Calculated properties

With phonons at Γ and the response to a field (r2SCAN), we obtain for ThCoSb (F$\bar{4}$3m) (temperature: 900, bands: hse06, carriers: holes, doping: 19) a DC dielectric constant specified in the AMSET settings of 37.7 and an effective polar optical phonon energy of 20 meV.

With phonons at Γ and the response to a field (r2SCAN), we obtain for Ag$_2$InGaTe$_3$Se (P1) (temperature: 900, bands: hse06, carriers: holes, doping: 19) a DC dielectric constant specified in the AMSET settings of 12.1 and an effective polar optical phonon energy of 21 meV.

Calculations on Cu2MgGeTe4 (I-42m) with phonons at Γ and the response to a field (r2SCAN+rVV10) yield a DC dielectric constant specified in the AMSET settings of 13.9 and an effective polar optical phonon energy of 28 meV.

With phonons at Γ and the response to a field (r2SCAN+rVV10), we obtain for AgHgInSe3 (C2221) (temperature: 600, bands: hse06, carriers: electrons, doping: 19) a DC dielectric constant specified in the AMSET settings of 12.5 and an effective polar optical phonon energy of 12 meV.